| Crystal | Space group | System | Theory | Remark | Result | measured |
|---|---|---|---|---|---|---|
| Sc5Si3 (scandium silicide) | P63/mcm, No. 193 | lutetium atom occupying a scandium lattice site (15-fold site), substituted fraction x = 1/30 | r²SCAN+SOC | - | density of states within about 0.4 eV of the Fermi level 0.599 states/eV per atom | - |
| intermetallic BaPdMnGa | Cm, No. 8 | - | TASK | - | density of states within about 0.4 eV of the Fermi level 0.391 states/eV per atom; spin polarisation near the Fermi level 19.77 %; largest spin moment on one atom 4.213 μB | - |
| Ni5Si3 (nickel silicide) | P63/mcm, No. 193 | neutral silicon vacancy, 32 atoms per supercell | r2SCAN | doubtful: the average over energy may be far from the value at the Fermi level itself, and can even change the other way | density of states within about 0.4 eV of the Fermi level 0.384 states/eV per atom | - |
| intermetallic MgScPdNi | F-43m, No. 216 | neutral nickel vacancy, 32 atoms per supercell | r²SCAN+rVV10 | - | density of states within about 0.4 eV of the Fermi level 0.595 states/eV per atom | - |
| intermetallic Ru7Rh2Pt5 | P3m1, No. 156 | gold atom occupying a platinum lattice site (site 2 of 5), x_Au = 20% | HSE06 | - | density of states within about 0.4 eV of the Fermi level 0.866 states/eV per atom | - |
| Mg5Pd4Sn | P4/mmm | - | rev-vdW-DF2 | - | density of states within about 0.4 eV of the Fermi level 0.308 states/eV per atom | - |
| Pd3As (palladium arsenide) | P1, No. 1 | neutral arsenic vacancy, 32 atoms per supercell | r²SCAN+rVV10 | - | density of states within about 0.4 eV of the Fermi level 0.498 states/eV per atom | - |
| Ti4Nb3VN8 (titanium niobium vanadium nitride) | Cm, No. 8 | zirconium atom occupying a titanium lattice site (site 3 of 4), substituted fraction x = 1/12 | PBEsol | - | density of states within about 0.4 eV of the Fermi level 0.451 states/eV per atom | - |
| SrPdGe3 (strontium palladium germanide) | I4mm, No. 107 | - | HSE03 | - | density of states within about 0.4 eV of the Fermi level 0.299 states/eV per atom | - |
| Ta6Nb2CN3 | P2/m, No. 10 | molybdenum atom occupying a niobium lattice site, substituted fraction x = 1/4 | r2SCAN | - | density of states within about 0.4 eV of the Fermi level 0.401 states/eV per atom | - |
| HfZr3Sb2P2 | P3m1, No. 156 | - | optB88-vdW | - | density of states within about 0.4 eV of the Fermi level 0.317 states/eV per atom | - |
| intermetallic HfAuAl | P63/mmc, No. 194 | - | BEEF-vdW | - | density of states within about 0.4 eV of the Fermi level 0.658 states/eV per atom | - |
| intermetallic Sr3PdSn3Bi2 | P31m, No. 157 | neutral strontium vacancy, 27 atoms per supercell | PBEsol | - | density of states within about 0.4 eV of the Fermi level 0.450 states/eV per atom | - |
| Fe6Ga2Al | C2/m | neutral Al-on-Ga antisite, 27-atom cell | HSE06 | - | density of states within about 0.4 eV of the Fermi level 0.249 states/eV per atom; spin polarisation near the Fermi level -21.77 %; net spin moment of the cell 47.77 μB; largest spin moment on one atom 2.923 μB | - |
| intermetallic Au3Cu5Sn8 | P-3m1, No. 164 | neutral copper-on-gold antisite defect (site 1 of 2), 48 atoms per supercell | r²SCAN+SOC | - | density of states within about 0.4 eV of the Fermi level 0.327 states/eV per atom | - |
| Ag2AlTeSe4 | P1, No. 1 | - | GAM | - | density of states within about 0.4 eV of the Fermi level 0.370 states/eV per atom | - |
| Hf3Ta2S2Se8 | P1 | - | r2SCAN | - | density of states within about 0.4 eV of the Fermi level 0.282 states/eV per atom | - |
| MnGaGe (manganese gallium germanide) | P4/nmm, No. 129 | - | LDA | - | density of states within about 0.4 eV of the Fermi level 0.705 states/eV per atom; spin polarisation near the Fermi level -21.55 %; largest spin moment on one atom 2.124 μB | ordered moment = 1.66 μB (Cu2Sb type, for Mn, M(I) site) |
| intermetallic W4Mo3 | C2/m, No. 12 | neutral tungsten vacancy (next to 4 Mo and 4 W), 28 atoms per supercell | r2SCAN | - | density of states within about 0.4 eV of the Fermi level 0.506 states/eV per atom | - |
| Y3SnC (yttrium tin carbide) | R-3m, No. 166 | - | HSE06 | - | density of states within about 0.4 eV of the Fermi level 0.378 states/eV per atom | - |
| intermetallic Mo3Al8 | C2/m, No. 12 | zinc atom occupying an aluminum lattice site (site 4 of 4), substituted fraction x = 1/24 | HSE06 | - | density of states within about 0.4 eV of the Fermi level 0.228 states/eV per atom | - |
| intermetallic Ti4CoCu3 | P4mm, No. 99 | molybdenum atom occupying a titanium lattice site (site 1 of 3), substituted fraction x = 1/16 | r²SCAN+rVV10 | - | density of states within about 0.4 eV of the Fermi level 0.756 states/eV per atom | - |
| intermetallic Mg2LaPt2 | I4/mmm, No. 139 | gold atom occupying a platinum lattice site, substituted fraction x = 1/10 | SG4 | - | density of states within about 0.4 eV of the Fermi level 0.482 states/eV per atom | - |
| intermetallic Rh3Al | P4/mbm, No. 127 | cadmium atom occupying an aluminum lattice site, substituted fraction x = 1/8 | r2SCAN | - | density of states within about 0.4 eV of the Fermi level 0.853 states/eV per atom | - |
| intermetallic HfPd | Cmcm, No. 63 | - | AM05 | - | density of states within about 0.4 eV of the Fermi level 0.722 states/eV per atom | - |
| intermetallic Y3ScAl4 | P4/mmm, No. 123 | tin atom occupying an aluminum lattice site (8-fold site), substituted fraction x = 1/16 | PBEsol | - | density of states within about 0.4 eV of the Fermi level 0.544 states/eV per atom | - |
| ZrNi2Si2 | I4/mmm | Y substituting for Zr, 1 in 5 | r²SCAN+rVV10 | - | density of states within about 0.4 eV of the Fermi level 0.576 states/eV per atom | - |
| Nb2Pt3S6Se4 | P3m1 | - | HSE06 | - | density of states within about 0.4 eV of the Fermi level 0.225 states/eV per atom | - |
| Ca2IrPd3Sn4 | P-4m2 | Mg substituting for Ca, 1 in 8 | r2SCAN | - | density of states within about 0.4 eV of the Fermi level 0.421 states/eV per atom | - |
| Fe4Ir3Ni | C2/m | Ru substituting for Ir (next to 8 Fe and 4 Ni), 1 in 12 | HSE12s | not the ground state | density of states within about 0.4 eV of the Fermi level 0.394 states/eV per atom; spin polarisation near the Fermi level -31.06 %; net spin moment of the cell 67.18 μB; largest spin moment on one atom 3.588 μB | - |
| nickel monosilicide | Pmmn, No. 59 | gallium atom occupying a silicon lattice site, substituted fraction x = 1/16 | r2SCAN | - | density of states within about 0.4 eV of the Fermi level 0.235 states/eV per atom | - |
| intermetallic IrCo6Ni5 | Cmmm, No. 65 | neutral nickel vacancy (site 3 of 3), 36 atoms per supercell | HSE12s | doubtful: the cells may be in different spin or electronic states, so their differences needn't come from the stated change | density of states within about 0.4 eV of the Fermi level 0.235 states/eV per atom; spin polarisation near the Fermi level -18.93 %; net spin moment of the cell 54.9 μB; largest spin moment on one atom 2.447 μB | - |